We ran scalar-relativistic PBE0 on an isolated neutral Ne–Na atom pair (lowest electronic state found, spin-unrestricted) (remark: unlike r2SCAN's) and found that its number of unpaired electrons (n_α − n_β) at r = 0.5 Å is 1.
We ran rev-vdW-DF2//r2SCAN+rVV10 on the etch step CH3F(g) → CH3 (on 1 N) + F (on 1 Si) (CH3F breaking its C-F bond) on bare β-Si3N4(0001) (1.50 nm² cell) (remark: not checked against measurements; the surface is metastable, as it has a lower form) and found that its reactant adsorption energy (negative if bound) is -1.01 eV and its E(product) − E(separated reactants) is -4.19 eV.
When gaseous MoCl3(OiPr) (name: trichloro(isopropoxo)molybdenum) is calculated with PBE0-D3(BJ)//ωB97X-D3(BJ) (remark: the singlet is spin-contaminated, so the true gap is probably about twice this), the triplet-to-singlet electronic energy change is 0.34 eV.
We ran r²SCAN on one impact of a neutral 4 eV Xe atom on bare Pt(111) slab (incident at 45° from the normal, on a line that passes 1.61 Å from Pt at the top and 1.20 Å from Pt at the top, slab at 0 K, at the moment of the greatest force on the projectile) (remark: not checked against measurements; one trajectory, not a mean) and found that its potential energy U, with U = 0 for the slab at rest and the projectile infinitely far away is 1.19 eV.
We ran ωB97M-V//ωB97X-D3(BJ) on the gas-phase dissociation SiMe2F(NHSiMe3)⁺ → SiMe2F⁺ + NHSiMe3 (remark: not checked against measurements) and found that its fragmentation energy at 0 K is 3.23 eV.
We ran LC-ωPBE-D3(BJ)/SMD//B3LYP-D4 with no outer waters on the aqueous conversion of [Cd(NO3)(OH)(H2O)4] (distorted octahedral, singlet, ligand bound by 1 O) to [Cd(NO3)(OH)(H2O)3] (octahedral, singlet, ligand bound by 2 O) (balanced by liquid water; ligand, in any protonation state: nitrate) (remark: not checked against measurements) and found that its standard Gibbs energy change (ΔG°, 25 °C) is -20.3 kJ mol⁻¹.
When gaseous GaMe2(dmp) (name: (3-dimethylaminopropyl)dimethylgallium) is calculated with ωB97M-V//ωB97X-D3(BJ), the C 2p character of the orbital vacated on vertical ionization is 72 %, the Ga 4p character of the orbital vacated on vertical ionization is 11 %, the H 1s character of the orbital vacated on vertical ionization is 9 %, the C 2s character of the orbital vacated on vertical ionization is 5 % and the rms radius of the hole orbital for vertical ionization is 2.0 Å.
When an extra Na atom in borosilicate glass with four B to 15 Si (charge +1, mean over cells) is calculated with PBEsol on r2SCAN geometries (remark: not checked against measurements; the glass is a bond-switching model), the migration energy barrier to a distance of 10 Å, referenced to the lowest site is 0.47 eV.